Simulation summary

orthorhombic LiCaBr₃ (space group Imm2) / r2SCAN / magnetic moment per atom 0.00 μB per atom
tetragonal ordered CsAuBr₀.₅Cl₂.₅ (space group I4mm) / HSE06 / calculated VBM–CBM gap 1.04 eV
PdPt2S6 (space group P21/c) / HSE06 / magnetic moment per atom 0.00 μB per atom
trigonal SnSbTe (space group P3̄m1) / r2SCAN / volume per atom 33.8 Å³/atom
rhombohedral KAlMo₂O₈ (space group R3̄) / G₀W₀@r2SCAN / calculated minimum direct gap minus fundamental gap from G0W0, excluding exciton binding 0.00 eV
Rb2LiScF6 (space group P4/mmm) / r2SCAN / volume per atom 14.7 Å³/atom
rhombohedral MgTi₃N₄ (space group R3̄m) / r2SCAN / volume per atom 9.6 Å³/atom
cubic Na₂CaSiO₄ (space group P2₁3) / DD-r2SCANH / calculated VBM–CBM gap 7.28 eV
orthorhombic P₅S (space group Imm2) / r2SCAN / volume per atom 24.6 Å³/atom
orthorhombic K₂PdAs₂ (space group Cmcm) / r2SCAN, of the electrons alone, at long wavelengths / birefringence δ 0.614 / RI 2.744
NaLaS2 (space group R-3m), temperature: 300 / Boltzmann equation in PET-MAD, on a structure that the potential relaxed and DFT didn't / MLIP-BTE ⟨κ_lat⟩ at 300 K 2.82 W/(m·K) / largest principal value of the lattice thermal conductivity tensor at 300 K (machine learning interatomic potential, phonon BTE) 3.40 W/(m·K) / lattice thermal conductivity along the least conductive direction at 300 K (BTE, machine-learned potential) 1.65 W/(m·K) / lattice thermal conductivity anisotropy ratio κ_max/κ_min at 300 K (BTE, machine-learned potential) 2.06 / mean lattice contribution to the thermal conductivity at 300 K with all elements monoisotopic (Boltzmann equation, machine-learnt potential) 2.82 W/(m·K) / average fractional linewidth Γ/ω at T = 300 K from the phonon BTE with an ML potential 3.0 %
tetragonal Ti₅Ru₄Cu₄ (space group I4/mmm) / r2SCAN / rms Fermi velocity 3.83 10⁵ m/s / middle plasma frequency divided by the lowest 3.6